Calculated properties

binary-encounter-Bethe (BEB) theory on G0W0 levels//ωB97X-D3(BJ) predicts that gaseous Sn(hmds)(OH) (name: (bis(trimethylsilyl)amido)(hydroxo)tin) (remark: not checked against measurements) has a total cross section for ionization by electron impact at 10 eV of 0.358 Å², a total cross section for ionization by electron impact at 12 eV of 1.72 Å², a total cross section for ionization by electron impact at 15 eV of 5.70 Å², a total cross section for ionization by electron impact at 20 eV of 14.2 Å², a total cross section for ionization by electron impact at 30 eV of 25.5 Å² and a total cross section for ionization by electron impact at 50 eV of 33.8 Å².

DFT-HSE06 gives the Zn(In)–Fᵢ pair in c-In₂O₃ (charge -1, spin 1/2, on the In site with 6 O at a mean 2.18 Å, about C1 symmetry, nucleus: In with 1 F at 2.15 Å and 6 O at 2.15 to 2.28 Å, 2.2 Å from the atom with the most spin) (remark: the isotropic part lacks core polarization) a smallest-magnitude principal value of the ¹¹⁵In hyperfine tensor of -69.6 MHz, a ¹¹⁵In A-tensor principal component (middle in magnitude) of -70.9 MHz and a ¹¹⁵In HFC tensor principal value of greatest magnitude of -73.8 MHz.

DFT-HSE06 gives the Ga(Ge)–N(Ge) pair in Ge (at the measured lattice, charge -1, spin 1/2, about C3v symmetry, nucleus: Ge with 4 Ge at 2.44 to 2.50 Å, 2.5 Å from the atom with the most spin, mean of 6 alike) (remark: the cell is far too small for this state; sensitive to the k-mesh) a Voronoi atomic spin population ρ of 0.021 electrons, an integrated s spin density inside the atomic PAW sphere of 0.004 electrons, a net p-electron spin within the atom's projector augmented-wave sphere of 0.004 electrons and an atomic d spin population ρd (PAW sphere) of 0.001 electrons.

dielectric-dependent r²SCAN hybrid on r²SCAN geometries gives substitutional As on the Si site at the 90° Shockley partial dislocation in Si (space group Fd-3m, No. 227) (Burgers vector 1/6⟨112⟩, line along ⟨110⟩, glide plane (111), core structure: glide set, with the single-period reconstruction, one defect per 15.4 Å of line) (remark: the same calculation in r2SCAN missed its lab check) a binding energy to the dislocation in charge state +1 (positive = attractive) of 0.15 eV.

harmonic transition-state theory on rev-vdW-DF2 predicts that the dissociation of adsorbed CH₃CH₂I to adsorbed C₂H₅ and I on Ru(0001) with 2.5 preadsorbed acetylacetonate ligands per nm² (1.59 nm² cell, acac: acetylacetonate) (remark: this method missed its lab check on clean surfaces' barriers; any barrier to entering the layer is left out) has a log10 of the unblocked reaction probability per gas-surface encounter at 300 °C (no blocking by the layer) of 0.0.

ωB97M-V/SMD//B3LYP-D4 predicts that the second transition state for Al–As bond cleavage in Al(OH)₂(H₂O)-AsH₂ (AlAs cluster model) by HCl in aqueous solution (3 further explicit waters, etchant at 1 mol/L, its parts already together, direct path with no adduct; at this point: Al-Cl forms and Al-As breaks) has an Al-As WBO (bond to leaving group) of 0.40, an IAO net charge q(Al) of the central atom of 1.32 e, a leaving-arsenic IAO charge of 0.26 e and a Wiberg bond index of the forming Al–Cl bond of 0.28.

HSE06 on r²SCAN+rVV10 geometries predicts that cation-codoped polar orthorhombic HfO₂ containing Mg (6.25% of cation sites) and W (6.25% of cation sites) (stress-free, single Hf₂₈Mg₂W₂O₆₄ special quasirandom structure, collective polarization reversal through the Pbcm intermediate with oxygen crossing the cation planes) (remark: not checked against measurements) has a polarization switching barrier of 177.4 meV per formula unit.

rev-vdW-DF2 gives the surface reaction NH₃* + O* ⟶ NH₂* + OH* over a ZrSi₂(021) slab with Si termination, in the c < a < b axis setting a transition-state N–H bond length for the bond being broken of 1.36 Å, a dTS(H-O), forming bond of 1.22 Å, a magnitude of the imaginary frequency at the transition state in the rigid-slab approximation of 1027 cm^-1, a Bader charge on the adsorbate in the transition state (net) of -1.50 e and a ZPE correction to Ea,fwd of -0.13 eV.

r²SCAN ΔSCF on HSE06+D3(BJ) geometries gives a Se atom (bonded to 3 W at 2.49 to 2.52 Å; 3.0 Å from the defect's centre; 1.7 Å into the monolayer WSe2 from the interface) at an O dangling bond (backed by two Hf) with Cl in place of the O (charge 0; 0.9 Å into the amorphous HfO2 from the interface) in a stack of amorphous HfO2 on monolayer WSe2 (remark: atoms' shifts narrowly missed their lab check; one small model of the interface) a Se 3d core-level shift from the average line within undefected single-layer WSe₂ of -0.17 eV.

DFT-HSE06 predicts that the Mg(Zr)–Y(Zr) pair in monoclinic ZrO₂ (charge 0, spin 1/2, about C1 symmetry, nucleus: O with 3 Zr at 2.07 to 2.14 Å, 2.6 Å from the atom with the most spin) has a principal component of A(¹⁷O) with the smallest absolute value of -0.12 MHz, an oxygen-17 hyperfine interaction tensor eigenvalue with the middle absolute value of -0.21 MHz, a ¹⁷O principal hyperfine coupling constant (largest in magnitude) of -19.5 MHz and a core contribution to the ¹⁷O Fermi contact term of 5.24 MHz.

RPBE//rev-vdW-DF2 predicts that Co(tmeda)Cl2 adsorbed on Co/Si-terminated CoSi(100) precovered with 3.8 I per nm² (1.56 nm² cell, tmeda: tetramethylethylenediamine) (remark: the same calculation in rev-vdW-DF2 missed its lab check on clean surfaces; the search may have missed a lower arrangement of the layer; it binds differently on the clean surface) has an adsorption energy difference from the bare surface (positive if weaker) of 1.11 eV.

DFT-r2SCAN gives an O atom (bonded to 2 Ga and 1 Zn; 2.87 Å from the defect) at interstitial H (charge -1; as H on metal; nearest metals Ga at 1.6 Å, Ga at 2.7 Å, Ga at 3.2 Å, Ga at 3.2 Å and Zn at 3.4 Å) in a-GaZnO (Ga:Zn = 5:1) (remark: such values missed their lab check; a learned potential made the glass; usually not the lowest form at this charge; includes a lasting rearrangement of the glass) a C_Q (e²qQ/h) of ¹⁷O of 5.78 MHz and a quadrupolar asymmetry of 0.48.

HSE06-D3(BJ)//r²SCAN+rVV10 gives the reaction N-H* + Ta(NtBu)(NMe2)3 → N-Ta(NtBu)(NMe2)2* + HNMe2 (first ligand exchange) on β-Si3N4(0001) with 6.0 NH2 and 6.0 NH per nm² (1.50 nm² cell) (remark: r2SCAN+rVV10 missed its lab check on barriers) an intrinsic activation energy (adsorbed state to transition state) of 0.77 eV, a barrier height measured from the separated reactants of -0.21 eV, a transition-state energy relative to the adsorbed products of 0.64 eV and an effective barrier with desorption included (largest climb from any state to a later one along the reaction path) of 0.77 eV.

r²SCAN ΔSCF predicts that the nearest metal to an H on metal at an O vacancy holding one H (charge -1; with two electrons trapped on metals) in amorphous In-Ga-Zn oxide (In:Ga:Zn = 1:3:2) (remark: not checked against measurements; a learned potential made the glass; without the cell's charged background, about 0.2 eV higher per unit of positive charge; some sites may ionize in a larger cell; some sites include a lasting rearrangement of the glass; most sites are probably less stable than at charge +1) has a Ga 2p BE shift vs. the defect-free film's Ga mean (average of 15 Ga sites) of -0.15 eV, a lower end of the range of Ga 2p binding-energy shifts ΔEb at 15 Ga sites (zero at the Ga mean of the film without defects) of -0.46 eV, a shift in Ga 2p core-electron binding energy (ΔCEBE) from the Ga average of the film without defects, maximum of 15 gallium sites of 0.16 eV, a site-averaged gallium 2p core-electron binding energy shift (ΔCEBE) for the 11 sites bonded to 3 oxygen and 1 hydrogen atoms, relative to the gallium mean in the defect-free film of -0.19 eV and a site-averaged gallium 2p core-electron binding energy shift (ΔCEBE) for the 4 sites bonded to 4 oxygen and 1 hydrogen atoms, relative to the gallium mean in the defect-free film of -0.04 eV.

PBEsol ΔSCF on HSE06 geometries predicts that an added S atom (bonded to 3 Al at 2.16 to 2.29 Å; 5.3 Å into the amorphous Al2O3 from the interface) at an O vacancy with added S (charge 0; 5.3 Å into the amorphous Al2O3 from the interface) in a stack of amorphous Al2O3 on amorphous InGaZnO4 (remark: atoms' shifts narrowly missed their lab check; one small model of the interface) has a core-level S 2p3/2 binding energy (on a scale that puts the mean O 1s line of the amorphous Al2O3 at 531 eV, calibrated to one measured line of each element) of 161.41 eV.

r²SCAN molecular dynamics predicts that a PKA on the N sublattice of Si₂N₂O (sinoite structure, c < b < a, PKA bonded to 3 Si, 200-atom supercell, 0 K, recoil away from a neighbor about 3° off their bond axis, 60° from the direction to a bonded neighbor, 14° from the c axis, impact parameter 1.1 Å with the N atom 2.5 Å ahead) has a peak kinetic energy of the most energetic secondary recoil for a primary recoil of 11.9 eV of 1.5 eV, a peak kinetic energy of the most energetic secondary recoil for a primary recoil of 14.3 eV of 1.2 eV, a peak kinetic energy of the most energetic secondary recoil for a primary recoil of 15.7 eV of 1.2 eV and a peak kinetic energy of the most energetic secondary recoil for a primary recoil of 17.2 eV of 2.0 eV.